Compound, Space group, System, Theory, Remark, Result
K2RbCsOI2, I4mm, "neutral native oxygen interstitial (O_i), 35-atom cell, from the pure elements", HSE06 hybrid DFT, doubtful: it includes the strain energy of another functional's geometry, formation energy -0.91 eV
Cd8SO4SeTe2, Pm, -, r2SCAN meta-GGA, -, volume 22.2 Å³/atom
SnZrS4, P21, -, r²SCAN+D3(BJ)-ATM, -, formation energy -1.10 eV/atom
Ga4NiPd3, R3, "zinc incorporated on the gallium sublattice (Zn_Ga) (next to 6 Ga, 1 Ni and 6 Pd), 12.5% Zn", r2SCAN meta-GGA, -, density of states within about 0.4 eV of the Fermi level 0.378 states/eV per atom